First-principles data

ScAgO2 (P63/mmc) was studied in BEEF-vdW, where its formation energy equals -2.35 eV atom⁻¹. HfBe5 (P6/mmm) was studied in hybrid DFT (HSE06), where its DOS within ~0.2 eV of EF equals 0.188 states/eV per atom. Na2RbAs (R-3m) was studied in SevenNet-0 (machine-learned potential) (remark: doubtful: it relaxed to a cell whose proportions differ from the given one's by over 8%), where its formation energy equals -0.33 eV atom⁻¹. AlP2 (P6/mmm) was studied in HISS, where its ⟨vF⟩ equals 14.34 10⁵ m/s. Al2Ag2La (I4/mmm) ([110] axis strained uniaxially by +3%) was studied in rev-vdW-DF2, where its DOS within ~0.2 eV of EF equals 0.548 states/eV per atom, its strain energy equals 3.706 meV/atom and its uniaxial stress σ (positive in tension) equals 1.791 GPa. CsKPdCl4 (Pmmm) was studied in DFT-PBEsol, where its atomic volume equals 32.3 A^3/atom. InSr2NaI6 (R3) was studied in MACE-MPA-0 (machine-learned potential), where its bulk modulus B equals 14 GPa. Cu3Al5 (P-6m2) was studied in DFT-PBEsol, where its DOS within ~0.2 eV of EF equals 0.266 states/eV per atom.